{"formula": "amorphous InGaZnO_x (In/Ga/Zn molar ratio 4/1/1)", "case": "In atom (bonded to 5 O; 3.64 Å from the defect) at an O vacancy with one H 2.9 Å away (charge -1; as H on metal; the missing O was bonded to 3 In and 1 Zn; the metals nearest to the vacant site are In at 1.9 Å, In at 2.1 Å, Zn at 2.2 Å, In at 2.2 Å and In at 3.6 Å)", "xc": "DFT (r2SCAN)", "remark": "not checked against measurements; a learned potential made the glass; it may ionize in a larger cell; metals trap two of the electrons, and in HSE06 such forms are almost never as stable as charge +1; without the cell's charged background, about 0.2 eV higher per unit of positive charge; with the core hole its sign may differ", "initial-state In 1s binding-energy shift (relative to its element's mean in the defect-free film) [eV]": -0.30, "initial-state In 1s binding-energy shift (relative to the same atom without the defect) [eV]": 0.11}
{"formula": "amorphous In-Zn oxide (In:Zn = 5:1)", "case": "In atom (bonded to 5 O; 2.65 Å from the defect) at interstitial H (charge +1; as a hydroxyl; nearest metals Zn at 2.4 Å, In at 2.6 Å, In at 2.7 Å, In at 2.8 Å and Zn at 2.8 Å)", "xc": "DFT (r2SCAN)", "remark": "not checked against measurements; a learned potential made the glass; without the cell's charged background, about 0.2 eV higher per unit of positive charge; with the core hole its sign may differ", "initial-state In 1s binding-energy shift (relative to its element's mean in the defect-free film) [eV]": 0.35, "initial-state In 1s binding-energy shift (relative to the same atom without the defect) [eV]": -0.02}
{"formula": "amorphous oxide of In and Zn in the atomic ratio 2:1", "case": "In atom (bonded to 4 O and 1 H; to 4 O without the defect; 2.24 Å from the defect) at interstitial H (charge -1; as H on metal; nearest metals Zn at 1.7 Å, In at 2.1 Å, In at 2.2 Å, In at 3.0 Å and In at 3.0 Å)", "xc": "DFT (r2SCAN)", "remark": "not checked against measurements; a learned potential made the glass; usually not the lowest form at this charge; without the cell's charged background, about 0.2 eV higher per unit of positive charge; with the core hole its sign may differ", "initial-state In 1s binding-energy shift (relative to its element's mean in the defect-free film) [eV]": 0.14, "initial-state In 1s binding-energy shift (relative to the same atom without the defect) [eV]": -0.04}
{"formula": "amorphous InGaZnO_x (In/Ga/Zn molar ratio 3/2/1)", "case": "In atom (bonded to 5 O; 3.42 Å from the defect) at interstitial H (charge +1; as a hydroxyl; nearest metals Ga at 2.4 Å, Zn at 2.7 Å, In at 2.7 Å, Ga at 2.8 Å and In at 3.2 Å)", "xc": "DFT (r2SCAN)", "remark": "not checked against measurements; a learned potential made the glass; without the cell's charged background, about 0.2 eV higher per unit of positive charge; with the core hole its sign may differ", "initial-state In 1s binding-energy shift (relative to its element's mean in the defect-free film) [eV]": 0.17, "initial-state In 1s binding-energy shift (relative to the same atom without the defect) [eV]": -0.01}